Relaxed structures from a DFT study of interstitial Ni in Al8SbAs7 (F-43m)

They can include metastable forms and reference structures, such as a clean host or a free molecule. Learned potentials proposed many of the starting structures, and made any amorphous part.

A periodic cell (Al32As28NiSb4, charge +2, atomic moments summing to 1.3 μB), relaxed in r2SCAN with forces of up to 0.10 eV/Å left:
65
Lattice="0 11.485 0 -11.485 0 0 0 0 11.485" pbc="T T T"
As -8.652 2.843 0.041
As -2.892 2.844 0.026
Sb -5.762 5.704 0.008
As -0.022 5.721 0.032
As -8.636 8.589 0.049
As -2.893 8.589 0.017
As -5.767 11.452 0.044
Sb -0.023 11.452 0.03
Al -4.336 1.409 1.444
Al -10.011 1.463 1.535
Al -7.249 4.215 1.506
Al -1.448 4.293 1.456
Al -10.08 7.15 1.459
Al -4.253 7.204 1.509
Al -7.195 10.031 1.468
Al -1.507 9.954 1.515
As -2.861 0.014 2.87
As -0.018 2.844 2.9
As -5.734 2.863 2.886
As -8.594 5.744 2.874
As -2.886 5.713 2.894
As -5.767 8.592 2.891
As -0.009 8.59 2.901
As -8.628 11.451 2.939
Al -7.234 1.522 4.243
Al -9.989 4.266 4.206
Al -4.181 9.949 4.188
Al -1.434 1.409 4.345
Al -4.328 4.301 4.337
Al -7.19 7.166 4.343
Al -1.502 7.205 4.26
Al -10.087 10.019 4.361
As -2.878 2.862 5.744
As -8.701 2.842 5.832
As -5.748 5.749 5.755
Sb -0.002 5.705 5.768
As -8.65 8.572 5.768
As -2.884 8.593 5.774
Sb -5.774 11.335 5.782
As -0.035 11.451 5.775
Ni -6.681 1.994 6.687
Al -4.234 1.519 7.242
Al -7.19 4.397 7.199
Al -4.335 7.166 7.197
Al -1.459 10.03 7.203
Al -10.136 1.363 7.254
Al -1.497 4.215 7.257
Al -10.025 7.211 7.272
Al -7.312 9.902 7.321
As -2.866 5.744 8.603
As -0.041 8.589 8.645
As -2.931 11.449 8.636
As -5.824 2.84 8.709
As -0.034 2.842 8.661
As -8.66 5.715 8.668
As -5.758 8.572 8.658
As -8.651 11.453 8.658
Al -1.528 1.463 10.02
Al -4.199 4.265 9.997
Al -7.264 7.212 10.032
Al -10.024 9.942 10.032
Al -7.246 1.362 10.145
Al -10.093 4.273 10.101
Al -1.45 7.149 10.088
Al -4.353 10.019 10.096

A periodic cell (Al64As56NiSb8, charge +2, atomic moments summing to 1.5 μB), relaxed in r2SCAN with forces of up to 0.17 eV/Å left:
129
Lattice="-11.485 0 11.485 0 11.485 11.485 -11.485 11.485 0" pbc="T T T"
As -2.873 2.87 0.026
Sb -5.761 5.763 0.021
Sb -11.47 11.473 0.018
As -5.732 2.871 2.892
As -8.602 5.832 2.861
As -11.421 8.629 2.866
As -14.353 11.49 2.889
Al -4.289 4.32 4.307
Al -7.063 7.2 4.289
Al -10.033 10.162 4.284
Al -12.907 12.934 4.306
Ni -10.186 7.054 4.449
As -2.859 2.88 5.732
As -5.725 5.742 5.746
As -8.604 8.633 5.657
Sb -17.219 11.485 5.744
As -11.484 11.501 5.744
Sb -5.76 11.472 5.726
As -8.613 2.888 5.75
As -14.339 8.608 5.752
Al -7.159 4.317 7.173
Al -4.29 7.182 7.167
Al -9.961 7.268 7.233
Al -12.911 10.066 7.17
Al -10.046 12.935 7.167
Al -15.72 12.988 7.226
Al -12.968 15.743 7.229
Al -7.209 10.012 7.284
As -8.601 0.016 8.605
As -5.732 2.882 8.604
As -14.38 5.75 8.642
As -8.619 5.739 8.593
As -2.86 5.755 8.606
As -17.207 8.618 8.608
As -11.49 8.606 8.594
As -5.734 8.596 8.614
As -14.341 11.491 8.604
As -8.63 11.489 8.613
As -2.873 11.465 8.617
As -11.47 14.366 8.605
As -5.767 14.353 8.619
As -11.47 2.831 8.655
Al -7.24 7.238 9.998
Al -9.984 9.981 9.997
Al -15.779 10.064 10.04
Al -18.645 12.93 10.04
Al -12.965 12.99 9.981
Al -15.72 15.744 9.982
Al -10.047 15.807 10.037
Al -12.908 18.669 10.036
Al -10.052 4.319 10.06
Al -12.902 7.17 10.064
Al -4.316 10.055 10.06
Al -7.172 12.907 10.062
As -8.601 2.881 11.466
As -11.475 5.744 11.485
As -20.073 8.649 11.458
As -14.344 8.619 11.466
As -8.613 8.611 11.493
As -17.206 11.502 11.467
Sb -11.484 11.486 11.479
As -5.743 11.482 11.49
As -14.342 14.368 11.481
As -8.63 14.357 11.479
Sb -17.22 17.226 11.482
As -11.486 17.229 11.472
As -14.355 20.085 11.478
Al -10.035 18.686 12.816
Al -12.906 4.318 12.919
Al -10.048 7.176 12.922
Al -18.634 10.079 12.893
Al -7.171 10.052 12.916
Al -15.78 12.931 12.906
Al -4.314 12.909 12.917
Al -12.913 15.804 12.908
Al -15.7 7.238 12.971
Al -12.97 9.991 12.977
Al -21.473 13.009 12.965
Al -9.983 12.967 12.983
Al -18.716 15.739 12.977
Al -7.215 15.679 12.963
Al -15.736 18.726 12.985
Al -13.018 21.499 12.952
As -17.192 8.648 14.327
As -20.068 11.517 14.322
As -14.344 11.504 14.348
As -17.206 14.365 14.349
As -11.483 2.88 14.354
As -14.342 5.741 14.354
As -8.606 5.75 14.352
As -11.472 8.62 14.352
As -5.748 8.613 14.358
As -8.611 11.475 14.358
As -11.487 14.373 14.358
As -14.337 17.226 14.364
Al -12.965 7.244 15.729
Al -15.701 10.005 15.734
Al -18.711 13.008 15.73
Al -7.237 12.968 15.73
Al -21.467 15.742 15.728
Al -9.956 15.719 15.704
Al -12.971 18.74 15.722
Al -15.734 21.465 15.728
Al -10.049 10.052 15.795
Al -12.906 12.909 15.798
Al -15.8 15.807 15.796
Al -18.66 18.662 15.794
Sb -11.476 5.748 17.221
As -14.343 8.619 17.229
As -8.607 8.618 17.218
As -11.478 11.49 17.225
As -14.385 14.326 17.219
As -20.092 14.365 17.23
As -17.223 17.23 17.222
Sb -11.587 17.1 17.333
Al -15.803 18.656 18.65
Al -12.909 10.057 18.654
Al -10.051 12.908 18.653
Al -15.76 12.951 18.747
Al -18.657 15.804 18.652
Al -21.469 18.728 18.711
Al -18.715 21.473 18.716
Al -13.095 15.585 18.858
As -11.484 8.62 20.089
As -20.094 17.226 20.088
Al -18.715 18.724 21.449
Al -21.476 21.491 21.447
Al -13 12.948 21.507
Al -15.758 15.702 21.503

A periodic cell (Al32As28NiSb4, charge +1, atomic moments summing to 0.7 μB), relaxed in r2SCAN with forces of up to 0.21 eV/Å left:
65
Lattice="0 11.485 0 -11.485 0 0 0 0 11.485" pbc="T T T"
As -8.629 2.843 0.019
Sb -5.76 5.709 0.031
As -0.012 5.728 0.016
As -8.633 8.592 0.01
As -2.9 8.599 0.019
Sb -0.026 11.465 0.032
As -2.868 2.864 0.062
Al -4.377 1.366 1.444
Al -10.065 7.161 1.449
Al -7.199 10.026 1.44
Al -10.014 1.48 1.514
Al -7.266 4.221 1.516
Al -1.42 4.318 1.486
Al -4.264 7.213 1.512
Al -1.52 9.962 1.516
As -5.766 2.837 2.874
As -0.021 2.85 2.899
As -8.643 5.722 2.884
As -2.894 5.718 2.893
As -5.776 8.585 2.878
As -0.018 8.585 2.884
As -8.641 11.45 2.875
As -2.905 11.461 2.874
Al -1.466 1.399 4.304
Al -7.263 1.452 4.256
Al -10.021 4.233 4.27
Al -4.341 4.274 4.304
Al -7.207 7.149 4.315
Al -1.509 7.204 4.264
Al -10.076 10.021 4.316
Al -4.288 9.964 4.257
As -8.642 2.845 5.746
As -2.915 2.825 5.723
As -5.782 5.693 5.733
As -8.645 8.582 5.748
As -2.898 8.581 5.744
As -0.049 11.443 5.734
Sb -0.028 5.716 5.779
Sb -5.773 11.453 5.755
Al -10.078 1.371 7.122
Al -4.371 7.149 7.123
Al -4.282 1.463 7.241
Al -1.548 4.197 7.194
Al -7.216 4.278 7.176
Al -7.27 9.96 7.239
Al -1.465 10.008 7.175
Al -10.014 7.214 7.26
As -5.808 2.822 8.602
As -8.626 5.715 8.622
As -5.763 8.57 8.617
As -0.027 8.599 8.623
As -2.92 11.42 8.599
As -8.658 11.467 8.62
As -11.443 2.838 8.652
As -2.903 5.79 8.651
Ni -1.96 3.792 9.564
Al -1.521 1.389 9.947
Al -4.351 4.226 9.943
Al -7.252 7.201 10
Al -10.024 9.972 9.999
Al -7.22 1.4 10.061
Al -10.035 4.306 10.092
Al -1.437 7.191 10.094
Al -4.342 10.005 10.058
As -5.777 11.447 11.469

A periodic cell (Al32As28NiSb4, charge +1, atomic moments summing to 0.8 μB), relaxed in r2SCAN with forces of up to 0.15 eV/Å left:
65
Lattice="0 11.485 0 -11.485 0 0 0 0 11.485" pbc="T T T"
As -2.836 2.842 0.003
As -8.589 8.596 0.004
As -8.597 2.85 0.071
Al -4.285 1.407 1.421
Al -1.406 4.282 1.426
Al -10.026 7.149 1.422
Al -7.147 10.027 1.422
Al -10.031 1.394 1.492
Al -7.187 4.246 1.536
Al -4.224 7.207 1.477
Al -1.48 9.952 1.482
As -11.463 2.838 2.855
As -5.702 2.837 2.874
As -8.595 5.731 2.873
As -2.853 5.708 2.855
As -11.461 8.581 2.855
As -5.72 8.584 2.853
As -8.594 11.446 2.856
As -2.849 11.459 2.854
Al -7.22 1.464 4.225
Al -9.964 4.211 4.226
Al -1.479 7.209 4.227
Al -4.221 9.958 4.227
Al -1.41 1.393 4.295
Al -4.289 4.289 4.303
Al -7.144 7.149 4.299
Al -10.041 10.018 4.296
As -8.594 2.835 5.732
As -2.85 2.843 5.716
As -5.716 5.723 5.738
Sb -0.002 5.68 5.703
As -8.589 8.581 5.718
As -2.848 8.585 5.732
Sb -5.751 11.431 5.705
As -11.466 11.45 5.725
Al -4.221 1.414 7.15
Al -7.157 4.267 7.129
Al -10.037 1.395 7.152
Al -1.484 4.214 7.224
Al -10.01 7.202 7.151
Al -4.282 7.15 7.165
Al -7.218 9.947 7.223
Al -1.41 10.02 7.152
As -11.477 2.823 8.585
As -5.662 2.847 8.6
As -2.831 5.734 8.598
As -8.587 5.755 8.61
As -11.452 8.573 8.592
As -5.705 8.593 8.597
As -8.604 11.445 8.582
As -2.861 11.454 8.595
Ni -7.631 3.798 9.67
Al -7.15 1.358 9.992
Al -1.487 1.463 9.973
Al -4.174 4.239 9.99
Al -10.091 4.278 10.002
Al -1.396 7.148 10.04
Al -7.196 7.249 9.995
Al -9.962 9.948 9.973
Al -4.291 10.029 10.041
Sb -0.003 11.427 11.438
As -11.456 5.713 11.482
Sb -5.722 5.706 11.463
As -2.851 8.581 11.461
As -5.722 11.467 11.476

A periodic cell (Al32As28NiSb4), relaxed in r2SCAN with forces of up to 0.11 eV/Å left:
65
Lattice="0 11.485 0 -11.485 0 0 0 0 11.485" pbc="T T T"
As -5.739 0.015 0.003
As -8.612 2.857 0.015
As -2.864 2.871 0.013
As -11.449 5.745 0.015
As -8.613 8.627 0.017
Sb -0.015 11.457 0.036
Sb -5.845 5.695 0.051
Al -4.29 1.421 1.435
Al -1.434 4.33 1.423
Al -10.027 7.161 1.444
Al -7.167 10.062 1.436
Al -10.003 1.488 1.515
Al -4.231 7.213 1.472
Al -7.256 4.165 1.585
Al -1.469 9.956 1.57
As -5.731 8.61 2.844
As -2.861 0.003 2.888
As -5.702 2.836 2.915
As -0.009 2.887 2.874
As -8.606 5.739 2.898
As -2.868 5.739 2.882
As -11.452 8.575 2.914
As -8.609 11.479 2.882
Al -4.255 9.991 4.242
Al -1.422 1.437 4.317
Al -7.239 1.481 4.277
Al -10.002 4.249 4.27
Al -4.293 4.317 4.33
Al -7.157 7.183 4.303
Al -1.502 7.221 4.276
Al -10.038 10.049 4.331
As -11.473 0.005 5.749
As -2.865 2.862 5.75
As -5.737 5.752 5.74
As -8.604 8.602 5.746
As -2.867 8.634 5.743
As -8.609 2.878 5.762
Sb -0.021 5.722 5.785
Sb -5.744 11.469 5.769
Al -10.035 1.422 7.187
Al -4.257 1.508 7.25
Al -7.166 4.324 7.179
Al -9.998 7.239 7.247
Al -4.306 7.19 7.159
Al -1.43 10.065 7.177
Al -1.467 4.173 7.281
Al -7.242 9.973 7.263
As -2.812 5.787 8.547
As -8.594 0.014 8.633
As -2.869 0.009 8.609
As -5.729 2.913 8.628
As -8.613 5.743 8.615
As -11.478 8.638 8.617
As -5.727 8.599 8.634
As -11.447 2.838 8.665
Al -1.497 1.476 10.019
Al -4.212 4.282 10.007
Al -7.251 7.24 10.004
Al -9.984 10.006 10.004
Al -4.316 10.079 10.043
Al -7.154 1.457 10.06
Al -10.027 4.316 10.075
Al -1.377 7.192 10.077
Ni -3.686 6.641 10.559
As -2.851 8.683 11.468

A periodic cell (Al32As28NiSb4), relaxed in r2SCAN with forces of up to 0.15 eV/Å left:
65
Lattice="0 11.485 0 -11.485 0 0 0 0 11.485" pbc="T T T"
As -2.858 2.875 0.027
As -11.467 5.742 0
As -8.615 8.628 0.028
As -2.88 8.611 -0.001
As -8.633 2.876 0.077
Al -4.312 1.435 1.439
Al -1.415 4.314 1.439
Al -10.053 7.174 1.441
Al -7.164 10.063 1.437
Al -10.026 1.441 1.491
Al -7.237 4.254 1.544
Al -4.263 7.218 1.479
Al -1.508 9.98 1.512
As -2.876 0.007 2.881
As -5.724 2.871 2.889
As 0 2.857 2.867
As -2.883 5.729 2.865
As -8.614 5.766 2.894
As -11.481 8.611 2.88
As -5.752 8.596 2.866
As -8.618 11.47 2.873
Al -7.25 1.497 4.239
Al -9.981 4.229 4.24
Al -1.512 7.234 4.241
Al -4.248 9.971 4.241
Al -1.43 1.429 4.319
Al -4.312 4.313 4.331
Al -7.169 7.172 4.336
Al -10.057 10.049 4.324
As -8.617 2.863 5.747
As -2.877 2.864 5.746
Sb -0.03 5.702 5.72
Sb -5.779 11.45 5.722
As -11.482 0.002 5.751
As -5.748 5.731 5.771
As -8.621 8.606 5.752
As -2.874 8.609 5.756
Al -10.051 1.436 7.188
Al -4.254 1.44 7.194
Al -7.186 4.28 7.19
Al -10.041 7.221 7.197
Al -4.315 7.172 7.187
Al -1.431 10.051 7.177
Al -1.512 4.235 7.258
Al -7.253 9.976 7.262
As -8.616 0.006 8.623
As -11.481 2.874 8.618
As -5.672 2.858 8.609
As -8.615 5.806 8.607
As -2.861 5.765 8.624
As -5.722 8.627 8.626
As -0.005 8.605 8.61
As -2.873 11.479 8.612
Ni -7.591 3.877 9.614
Al -1.507 1.504 9.988
Al -4.212 4.246 9.997
Al -10.043 4.302 10.044
Al -7.242 7.277 9.999
Al -9.985 9.977 9.983
Al -7.2 1.453 10.053
Al -1.422 7.179 10.067
Al -4.312 10.071 10.066
As -5.751 0.026 11.484
Sb -5.773 5.716 11.462
Sb -0.027 11.457 11.463

A periodic cell (Al32As28NiSb4, charge -1, atomic moments summing to 0.2 μB), relaxed in r2SCAN with forces of up to 0.16 eV/Å left:
65
Lattice="0 11.485 0 -11.485 0 0 0 0 11.485" pbc="T T T"
As -5.783 0.024 0.03
As -8.635 2.897 0.012
As -2.875 2.878 0.021
As -0.025 5.781 0.025
As -2.896 8.637 0.011
As -8.627 8.637 0.065
Al -10.004 1.501 1.506
Al -4.323 1.45 1.453
Al -7.246 4.256 1.506
Al -1.452 4.316 1.452
Al -10.067 7.201 1.475
Al -4.254 7.246 1.507
Al -1.504 10.008 1.505
Al -7.202 10.062 1.484
As -8.639 0.007 2.902
As -2.88 0.024 2.88
As -5.746 2.882 2.883
As -0.021 2.878 2.876
As -2.882 5.745 2.882
As -8.618 5.758 2.876
As -5.751 8.618 2.877
As -0.011 8.636 2.897
Al -9.982 4.24 4.239
Al -4.243 9.982 4.244
Al -1.453 1.45 4.323
Al -7.25 1.503 4.255
Al -4.318 4.31 4.318
Al -7.186 7.182 4.307
Al -1.506 7.245 4.255
Al -10.092 10.08 4.343
As -8.62 2.874 5.749
As -2.883 2.882 5.746
Sb -11.474 5.746 5.744
As -8.617 8.63 5.689
Sb -5.746 11.479 5.748
As -0.031 0.024 5.783
As -5.754 5.749 5.755
As -2.876 8.618 5.751
Al -10.071 1.475 7.2
Al -7.186 4.289 7.186
Al -1.507 4.256 7.247
Al -4.306 7.183 7.186
Al -1.484 10.061 7.203
Al -4.254 1.504 7.251
Al -10.041 7.274 7.277
Al -7.281 10.047 7.28
Ni -7.753 7.753 7.753
As -2.901 0.007 8.639
As -8.638 0.072 8.638
As -5.748 2.875 8.621
As -0.011 2.897 8.636
As -8.617 5.688 8.619
As -2.875 5.758 8.618
As -5.689 8.63 8.617
As -0.064 8.637 8.627
Al -1.505 1.5 10.004
Al -4.238 4.24 9.984
Al -7.277 7.274 10.041
Al -9.951 9.948 9.951
Al -7.2 1.475 10.071
Al -10.087 4.333 10.087
Al -1.475 7.201 10.067
Al -4.343 10.08 10.092
Sb -5.743 5.747 11.475
Sb -11.462 11.467 11.463

A periodic cell (Al32As28NiSb4, charge -1, atomic moments summing to 0.3 μB), relaxed in r2SCAN with forces of up to 0.11 eV/Å left:
65
Lattice="0 11.485 0 -11.485 0 0 0 0 11.485" pbc="T T T"
Sb -11.476 0.059 0.018
Sb -5.699 5.766 0.016
Al -4.326 1.431 1.399
Al -1.437 4.321 1.415
Al -10.071 7.169 1.371
Al -7.188 10.052 1.411
Al -9.979 1.547 1.516
Al -7.234 4.255 1.458
Al -4.209 7.264 1.513
Al -1.501 10.007 1.458
As -8.611 0.013 2.846
As -2.88 0.018 2.84
As -5.74 2.876 2.839
As -8.636 5.734 2.815
As -5.742 8.631 2.847
As -0.022 8.605 2.814
As -0.006 2.924 2.887
As -2.834 5.751 2.887
Al -7.238 1.499 4.225
Al -7.188 7.156 4.226
Al -4.256 10.006 4.225
Al -10.086 10.053 4.226
Al -1.441 1.446 4.282
Al -10.031 4.334 4.3
Al -4.311 4.312 4.281
Al -1.424 7.211 4.299
As -8.604 8.638 5.572
Sb -5.704 0.053 5.728
As -8.644 2.85 5.704
As -2.837 2.918 5.712
As -5.779 5.724 5.696
As -2.908 8.597 5.704
As -0.031 11.461 5.698
Sb -11.292 5.949 5.905
Al -10.078 1.398 7.139
Al -7.185 4.248 7.13
Al -4.359 7.163 7.137
Al -7.258 9.984 7.09
Al -1.507 10.054 7.131
Al -4.212 1.545 7.23
Al -1.421 4.335 7.162
Al -9.636 7.603 7.572
As -8.615 0.022 8.585
As -2.88 0.017 8.599
As -5.739 2.877 8.6
As -0.017 2.859 8.565
As -8.585 5.61 8.604
As -2.896 5.742 8.563
As -5.735 8.626 8.585
As -0.142 8.657 8.605
Ni -8.084 9.15 9.127
Al -7.187 1.435 10.021
Al -1.497 1.505 9.972
Al -10.075 4.263 10.018
Al -4.25 4.261 9.971
Al -7.252 7.127 9.954
Al -1.49 7.166 10.017
Al -10.111 9.991 9.96
Al -4.32 10.052 10.019
As -0.021 5.734 11.425
As -8.611 2.874 11.46
As -2.877 2.88 11.47
As -8.615 8.628 11.476
As -2.88 8.631 11.459
As -5.758 11.482 11.454

A periodic cell (Al32As28NiSb4, charge -2), relaxed in r2SCAN with forces of up to 0.12 eV/Å left:
65
Lattice="0 11.485 0 -11.485 0 0 0 0 11.485" pbc="T T T"
As -11.399 5.806 0.043
As -5.747 11.455 0.01
Al -1.383 4.336 1.335
Al -4.303 1.418 1.41
Al -7.242 9.96 1.376
Al -9.992 1.452 1.47
Al -7.24 4.164 1.451
Al -4.26 7.209 1.469
Al -1.557 9.965 1.451
Al -9.385 7.822 2.075
As -2.866 0.015 2.847
As -0.018 2.844 2.82
As -5.704 2.856 2.847
As -2.873 5.699 2.824
As -8.589 0.053 2.883
As -8.571 5.605 2.859
As -5.666 8.614 2.878
As -0.117 8.635 2.86
Ni -8.045 9.187 3.45
Al -7.222 1.521 4.237
Al -9.994 4.185 4.21
Al -7.209 7.112 4.242
Al -1.534 7.211 4.211
Al -10.107 10.001 4.248
Al -4.2 9.983 4.238
Al -1.419 1.423 4.284
Al -4.302 4.304 4.285
As -11.468 0 5.728
As -8.604 2.862 5.747
As -2.868 2.855 5.711
Sb -11.481 5.722 5.684
As -5.726 5.742 5.727
As -2.857 8.601 5.747
Sb -5.742 11.465 5.722
As -8.572 8.633 5.786
Al -10.044 1.429 7.163
Al -4.247 1.472 7.212
Al -1.487 4.233 7.205
Al -7.164 4.296 7.153
Al -9.984 7.22 7.191
Al -4.293 7.162 7.163
Al -1.422 10.04 7.153
Al -7.221 9.987 7.272
As -8.614 0.014 8.604
As -5.745 2.845 8.595
As -11.481 2.859 8.589
As -8.626 5.693 8.564
As -2.863 5.723 8.588
As -5.71 8.591 8.602
As -0.026 8.578 8.566
As -2.874 11.459 8.593
Al -7.245 7.19 9.915
Al -10.012 9.96 9.917
Al -7.173 1.405 10.049
Al -1.493 1.474 9.964
Al -4.245 4.226 9.965
Al -4.316 10.032 10.045
Al -10.113 4.334 10.066
Al -1.388 7.09 10.066
As -8.608 8.593 11.329
As -8.636 2.831 11.432
As -2.889 8.571 11.43
As -2.865 2.853 11.46
Sb -5.764 5.71 11.455
Sb -0.01 11.438 11.454

A periodic cell (Al32As28NiSb4, charge +2, atomic moments summing to 1.3 μB), relaxed in r2SCAN:
65
Lattice="0 11.485 0 -11.485 0 0 0 0 11.485" pbc="T T T"
As -5.785 0.001 0.01
Sb -5.752 5.742 0.004
As -8.635 8.624 0.009
As -2.915 8.605 0.001
Sb -0.036 11.363 0.013
As -2.965 2.877 0.066
Ni -0.967 1.996 0.948
Al -1.455 4.426 1.433
Al -10.086 7.197 1.432
Al -7.21 10.063 1.436
Al -4.4 1.4 1.487
Al -9.988 1.551 1.476
Al -7.248 4.248 1.491
Al -4.288 7.246 1.508
Al -1.576 9.933 1.554
As -8.616 5.777 2.838
As -2.911 0.006 2.89
As -5.785 2.876 2.897
As -0.086 2.876 2.945
As -2.924 5.749 2.903
As -5.79 8.624 2.878
As -0.024 8.604 2.894
As -8.68 11.482 2.87
Al -9.947 4.302 4.236
Al -7.279 1.495 4.256
Al -4.356 4.306 4.335
Al -7.198 7.183 4.322
Al -1.527 7.244 4.269
Al -4.285 9.975 4.264
Al -10.101 10.053 4.33
Al -1.508 1.4 4.379
Sb -5.766 0 5.747
As -8.643 2.877 5.746
Sb -0.022 5.739 5.734
As -8.64 8.624 5.735
As -0.032 0 5.763
As -2.917 2.876 5.763
As -5.772 5.754 5.751
As -2.899 8.624 5.768
Al -10.087 1.443 7.165
Al -1.513 4.247 7.228
Al -7.197 4.325 7.175
Al -9.999 7.241 7.23
Al -4.343 7.184 7.177
Al -7.254 9.988 7.233
Al -1.458 10.063 7.188
Al -4.276 1.496 7.258
As -8.612 0.046 8.589
As -5.768 2.877 8.621
As 0 2.895 8.61
As -8.634 5.747 8.611
As -2.86 5.777 8.594
As -5.757 8.624 8.62
As -0.031 8.624 8.613
As -2.89 11.483 8.658
Al -4.257 4.302 9.927
Al -9.927 9.978 9.905
Al -1.498 1.552 9.967
Al -7.251 7.239 9.978
Al -7.186 1.442 10.065
Al -10.075 4.335 10.054
Al -1.454 7.197 10.065
Al -4.351 10.054 10.079
As -8.631 2.894 11.464
As -0.012 5.778 11.476

A periodic cell (Al32As28NiSb4), relaxed in r2SCAN with forces of up to 0.11 eV/Å left:
65
Lattice="0 11.485 0 -11.485 0 0 0 0 11.485" pbc="T T T"
As -5.747 0.002 0.003
Sb -0.024 0.029 0.008
As -8.584 2.892 0.011
As -2.894 2.896 0.016
As 0.001 5.747 0.003
As -2.89 8.591 0.014
As -8.661 8.661 0.044
Al -4.308 1.418 1.436
Al -1.416 4.304 1.434
Al -9.981 1.508 1.492
Al -7.209 4.276 1.518
Al -10.077 7.177 1.452
Al -4.273 7.218 1.527
Al -1.505 9.984 1.491
Al -7.179 10.076 1.452
Ni -4.816 4.819 2.071
As -8.63 0.006 2.884
As -2.865 0.004 2.874
As -5.736 2.81 2.906
As 0.001 2.869 2.876
As -2.805 5.737 2.898
As -8.618 5.763 2.87
As -5.76 8.628 2.877
As -0.008 8.628 2.885
Al -10.011 4.28 4.243
Al -4.275 10.018 4.245
Al -1.431 1.432 4.312
Al -7.313 1.53 4.287
Al -7.169 7.171 4.311
Al -1.534 7.313 4.288
Al -10.059 10.057 4.327
Al -4.319 4.32 4.373
Sb -5.77 0.033 5.734
As -2.862 2.867 5.747
Sb -0.029 5.775 5.731
As -8.613 8.616 5.738
As -0.006 0.008 5.754
As -8.654 2.922 5.78
As -5.753 5.758 5.778
As -2.921 8.658 5.782
Al -10.07 1.442 7.191
Al -4.255 1.497 7.24
Al -7.183 4.335 7.203
Al -1.491 4.257 7.237
Al -4.333 7.183 7.205
Al -10.006 7.252 7.237
Al -7.25 10.005 7.234
Al -1.443 10.072 7.193
As -8.622 0.018 8.619
As -2.889 0.001 8.63
As -11.483 2.889 8.629
As -5.756 2.871 8.613
As -8.634 5.759 8.628
As -2.864 5.76 8.61
As -5.757 8.633 8.629
As -0.018 8.624 8.623
Al -1.518 1.519 9.992
Al -4.249 4.255 9.967
Al -7.322 7.321 9.992
Al -10.019 10.02 9.994
Al -7.177 1.436 10.061
Al -10.044 4.315 10.073
Al -1.439 7.178 10.066
Al -4.317 10.045 10.075
Sb -5.769 5.793 11.391

A periodic cell (Al32As28NiSb4), relaxed in r2SCAN with forces of up to 0.13 eV/Å left:
65
Lattice="0 11.485 0 -11.485 0 0 0 0 11.485" pbc="T T T"
Al -4.335 1.402 1.424
Al -1.46 4.261 1.395
Al -10.08 7.147 1.425
Al -4.248 7.234 1.439
Al -7.223 10.022 1.393
Al -9.996 1.486 1.468
Al -7.237 4.244 1.478
Al -1.491 9.991 1.476
As -0.024 2.85 2.848
As -8.631 5.729 2.85
As -2.845 5.751 2.832
As -5.73 8.64 2.828
As -8.631 11.459 2.847
As -2.868 0 2.855
As -5.751 2.85 2.85
As -11.483 8.613 2.855
Ni -4.821 6.67 3.906
Al -7.248 1.468 4.218
Al -10.015 4.234 4.217
Al -1.491 7.236 4.235
Al -4.244 9.989 4.233
Al -1.441 1.421 4.302
Al -4.348 4.294 4.295
Al -7.187 7.133 4.293
Al -10.059 10.04 4.301
As -8.644 2.839 5.708
As -2.877 2.876 5.714
Sb -0.002 5.734 5.721
As -8.603 8.604 5.713
As -2.885 8.596 5.734
Sb -5.745 11.479 5.719
As -0.011 11.468 5.733
As -5.77 5.708 5.832
Al -10.07 1.411 7.165
Al -4.254 1.489 7.208
Al -7.235 4.247 7.168
Al -1.495 4.245 7.216
Al -9.991 7.227 7.207
Al -4.317 7.163 7.19
Al -7.234 9.987 7.214
Al -1.443 10.038 7.163
As -5.763 2.846 8.595
As -0.008 2.858 8.597
As -8.635 5.718 8.595
As -2.866 5.733 8.606
As -5.748 8.615 8.606
As -0.011 8.594 8.591
As -8.623 11.472 8.596
As -2.886 11.469 8.592
Al -7.186 1.41 10.042
Al -1.509 1.477 9.97
Al -4.268 4.234 9.963
Al -10.071 4.294 10.044
Al -7.247 7.214 9.963
Al -1.434 7.159 10.043
Al -10.006 9.972 9.97
Al -4.322 10.047 10.044
As -2.907 2.84 11.465
As -8.616 2.863 11.458
Sb -5.749 5.732 11.459
As -0.024 5.718 11.48
As -8.642 8.574 11.463
As -2.86 8.621 11.453
As -5.765 11.457 11.479
Sb -0.002 11.48 11.461

A periodic cell (Al32As28NiSb4, charge -1, atomic moments summing to 0.3 μB), relaxed in r2SCAN with forces of up to 0.14 eV/Å left:
65
Lattice="0 11.485 0 -11.485 0 0 0 0 11.485" pbc="T T T"
As -5.771 0.02 0.027
As -2.824 2.827 0
As -8.631 2.9 0.016
As -0.017 5.775 0.017
As -2.891 8.639 0.011
As -8.576 8.596 0.139
Al -10.023 1.414 1.418
Al -4.302 1.436 1.438
Al -1.431 4.3 1.432
Al -1.411 10.04 1.413
Al -7.229 4.256 1.496
Al -10.069 7.184 1.484
Al -4.245 7.23 1.491
Al -7.179 10.072 1.501
As -2.83 0.002 2.831
As -11.483 2.828 2.826
As -8.636 0.012 2.905
As -5.733 2.876 2.876
As -8.604 5.743 2.874
As -2.871 5.733 2.873
As -5.734 8.603 2.874
As -0.01 8.637 2.892
Al -9.97 4.201 4.201
Al -1.489 7.229 4.247
Al -4.206 9.973 4.207
Al -1.437 1.436 4.304
Al -7.23 1.491 4.254
Al -4.318 4.316 4.32
Al -7.183 7.182 4.316
Al -10.072 10.064 4.354
As -8.605 2.871 5.738
As -2.875 2.876 5.735
Sb -11.468 5.695 5.692
As -8.612 8.616 5.729
As -2.873 8.603 5.734
Sb -5.702 11.469 5.704
As -0.026 0.02 5.773
As -5.751 5.75 5.753
Al -10.08 1.49 7.183
Al -4.253 1.491 7.232
Al -7.181 4.305 7.182
Al -1.495 4.256 7.23
Al -10.108 7.243 7.245
Al -4.313 7.182 7.183
Al -1.501 10.072 7.181
Al -7.256 10.111 7.257
Ni -8.086 8.079 8.086
As -2.903 0.012 8.639
As -8.599 0.147 8.601
As -5.736 2.871 8.606
As -0.014 2.901 8.632
As -8.607 5.726 8.609
As -2.873 5.742 8.606
As -5.728 8.615 8.612
As -0.139 8.596 8.578
Al -9.622 9.621 9.623
Al -1.416 1.414 10.024
Al -4.2 4.201 9.973
Al -7.181 1.49 10.081
Al -10.065 4.346 10.067
Al -7.243 7.243 10.108
Al -1.485 7.185 10.071
Al -4.352 10.063 10.073
Sb -11.283 11.299 11.284
Sb -5.691 5.696 11.471
